ωB97M-V/SMD//B3LYP-D4 run on aqueous reaction of H3PO4 with Si(NH2)2F–NHSiH3 (a molecular model of silicon nitride) to cleave the Si–N linkage, no further explicit waters, etchant at 1 mol/L, associative path (remark: this method missed its lab check) finished: ΔG_PC relative to isolated reactants (T = 25 °C) = -59.6 kJ/mol
r²SCAN-D4/SMD//B3LYP-D4 run on Si–Ge bond cleavage in Si(GeH3)(OH)2-GeH3 (SiGe cluster model) by two HF molecules in aqueous solution, 3 further explicit waters, etchant at 1 mol/L, its parts already together, associative path (remark: this method missed its lab check) finished: ΔG_PC relative to isolated reactants (T = 25 °C) = -90.8 kJ/mol
PBE0-D3(BJ)/SMD//B3LYP-D4 run on aqueous In(OH)2(H2O)-AsH2 + HBr reaction (In–As cleavage, InAs cluster model), 3 further explicit waters, etchant at 1 mol/L, its parts already together, a path on which the metal first binds the new group (remark: this method missed its lab check; includes the metal's uptake of water; the metal may hold too few waters) finished: ΔG_PC relative to isolated reactants (T = 25 °C) = -12.0 kJ/mol
ωB97M-V/SMD//B3LYP-D4 run on the aqueous cleavage of the Si-C bond of Si(NH2)3-CH2SiH3 (a cluster model of SiCN) by HF2⁻, 3 further explicit waters, etchant at 1 mol/L, associative path (remark: this method missed its lab check) finished: ΔG_PC relative to isolated reactants (T = 25 °C) = -105.9 kJ/mol
r²SCAN-D4/SMD//B3LYP-D4 run on aqueous reaction of HF with Si(OH)2F–NHSiH3 (a molecular model of silicon nitride) to cleave the Si–N linkage, 3 further explicit waters, etchant at 1 mol/L, associative path (remark: this method missed its lab check) finished: ΔG_PC relative to isolated reactants (T = 25 °C) = -42.2 kJ/mol
ωB97M-V/C-PCM//B3LYP-D4 run on wet-etch step in which aqueous HF2⁻ breaks the Al-O bond of the Al2O3 cluster model AlF2(H2O)-OAl(OH)2(H2O), 3 further explicit waters, etchant at 1 mol/L, a path on which the metal first binds the new group (remark: this method missed its lab check; includes the metal's uptake of water; the metal may hold too few waters; forms with a further bridge, which can be much lower, were left out) finished: ΔG_PC relative to isolated reactants (T = 25 °C) = -63.6 kJ/mol
PBE0-D3(BJ)/SMD//B3LYP-D4 run on the aqueous cleavage of the Si-O bond of Si(OH)F2-OSiH3 (a cluster model of SiO2) by NH2O⁻, 3 further explicit waters, etchant at 1 mol/L, associative path (remark: this method missed its lab check) finished: ΔG_PC relative to isolated reactants (T = 25 °C) = -31.8 kJ/mol
PBE0-D3(BJ)/SMD//B3LYP-D4 run on the aqueous oxidation of the Ge-Si bond of Ge(GeH3)(SiH3)(OH)-SiH3 (a cluster model of SiGe) by HO2⁻, 3 further explicit waters, etchant at 1 mol/L, multistep oxidation (remark: this method missed its lab check) finished: ΔG_PC relative to isolated reactants (T = 25 °C) = -427.3 kJ/mol
ωB97M-V/SMD//B3LYP-D4 run on HF2⁻-mediated cleavage of the Ge-O bond of Ge(OH)3-OH in water, 3 further explicit waters, etchant at 1 mol/L, associative path (remark: this method missed its lab check) finished: ΔG_PC relative to isolated reactants (T = 25 °C) = -16.3 kJ/mol
LC-ωPBE-D3(BJ)/SMD//B3LYP-D4 run on wet-etch step in which aqueous HF2⁻ breaks the Si-O bond of the SiO2 cluster model Si(OSiH3)2(OH)-OSiH3, 3 further explicit waters, etchant at 1 mol/L, associative path (remark: this method missed its lab check) finished: ΔG_PC relative to isolated reactants (T = 25 °C) = 30.1 kJ/mol
PBE0-D3(BJ)/SMD//B3LYP-D4 run on splitting by OH⁻ dissolved in water of the Si-Si bond between adjacent SiH2 units of the ring SiH2(SiH2)5 (a cluster standing in for amorphous silicon), 3 further explicit waters, etchant at 1 mol/L, associative path (remark: this method missed its lab check) finished: ΔG_PC relative to isolated reactants (T = 25 °C) = -37.7 kJ/mol
ωB97M-V/C-PCM//B3LYP-D4 run on aqueous cleavage of the Si-C bond of Si(OH)3-C≡CH (a cluster model of a low-k film, as made or after a plasma) by F⁻, 3 further explicit waters, etchant at 1 mol/L, associative path (remark: this method missed its lab check) finished: ΔG_PC relative to isolated reactants (T = 25 °C) = -34.6 kJ/mol
LC-ωPBE-D3(BJ)/SMD//B3LYP-D4 run on the aqueous oxidation of the Ge-Si bond of Ge(SiH3)(OH)2-SiH3 (a cluster model of SiGe) by H2O2 with NH3, 3 further explicit waters, etchant at 1 mol/L, its parts already together, multistep oxidation (remark: this method missed its lab check) finished: ΔG_PC relative to isolated reactants (T = 25 °C) = -423.1 kJ/mol
r²SCAN-D4/SMD//B3LYP-D4 run on F⁻-induced rupture of the Si–Si bond in the model silicon cluster Si(OH)3-SiH3 in water with NH4⁺ present, 3 further explicit waters, etchant at 1 mol/L, its parts already together, associative path (remark: this method missed its lab check) finished: ΔG_PC relative to isolated reactants (T = 25 °C) = -90.9 kJ/mol
ωB97M-V/SMD//B3LYP-D4 run on the aqueous oxidation of the Si-Si bond of SiHF2-SiH3 (a cluster model of silicon) by HO2⁻, 3 further explicit waters, etchant at 1 mol/L, multistep oxidation (remark: this method missed its lab check) finished: ΔG_PC relative to isolated reactants (T = 25 °C) = -606.6 kJ/mol
PBE0-D3(BJ)/SMD//B3LYP-D4 run on attack of F⁻(aq) that cleaves the Zr–O linkage in Zr(OH)3–OSi(OH)3 (a molecular model of zirconium silicate), 3 further explicit waters, etchant at 1 mol/L, a path on which the metal first binds the new group (remark: this method missed its lab check; includes the metal's uptake of water; the metal may hold too few waters; forms with a further bridge, which can be much lower, were left out) finished: ΔG_PC relative to isolated reactants (T = 25 °C) = -18.4 kJ/mol